DFT results

Calculations on CdPbF6 (R-3, No. 148) with PBEsol+D3 yield a volume per atom of 15 Å³ per atom.
Calculations on AuSeCl (P-1, No. 2) with HSE06+D3(BJ) yield a volume per atom of 26 Å³ per atom.
Calculations on Li2BaSiS4 (I-42m, No. 121) with r2SCAN+D4 yield a volume per atom of 22 Å³ per atom.
Calculations on CuTeF6 (Fm-3m, No. 225) with r2SCAN+D3(BJ) yield a volume per atom of 17 Å³ per atom.
Calculations on TaPtGa (P63/mmc) with r2SCAN+rVV10 yield a volume per atom of 16 Å³ per atom.
Calculations on Na2HgSiS4 (I-42m, No. 121) with r2SCAN yield a volume per atom of 24 Å³ per atom.
Calculations on Ti3WCN3 (P4/mmm, No. 123) with r2SCAN yield a volume per atom of 10 Å³ per atom.
Calculations on AgSbSe3 (Cmcm, No. 63) with PBEsol yield a volume per atom of 24 Å³ per atom.